Ga1 N1, complex of a Ca-for-Ga substitution and an Al-for-Ga substitution, charge 0, spin 1/2, about C1 symmetry, nucleus: Ga with 4 N at 1.93 to 1.96 Å, 1.96 Å from the atom with the most spin by r2SCAN on HSE06 geometries => quadrupole coupling eQVzz/h of ⁶⁹Ga 17.9 MHz, net spin on the atom (in its Voronoi cell) -0.008 electrons
non-crystalline In-Zn oxide of metal composition In:Zn = 1:2, O atom (bonded to 4 Zn at 1.98 to 2.02 Å), undefected host, quenched structure no. 5 by HSE06 on r2SCAN geometries (remark: such values missed their lab check; a learned potential made the glass) => quadrupole coupling C_Q of ¹⁷O -2.57 MHz